Computed values

| compound | space group | functional | remark | result |
|---|---|---|---|---|
| Bi2OS2 | Ibam | r²SCAN+D3(BJ) | doubtful: it includes the strain energy of another functional's geometry | E_f -0.74 eV/atom |
| Na2RbFrOBr2 | I4mm | DFT-LDA | - | bulk elastic modulus 19 GPa |
| ordered Cd0.75Zn0.25Te | Pm | PET-OMAD-S+D3(BJ) (machine-learned potential) | - | E_f -0.27 eV/atom |
| Ga3In4Sb2As5 | R3m | DFT (PBEsol) | - | cell volume per atom 27.5 A^3/atom |